{"compound": "ScVO2Br2", "space_group": "#25", "method": "optB88-vdW", "remark": "doubtful: it includes the strain energy of another functional's geometry", "energy of mixing ΔE_mix (reference states: ScOBr and VOBr, both in space group Pmmn) [meV per atom]": 20.29}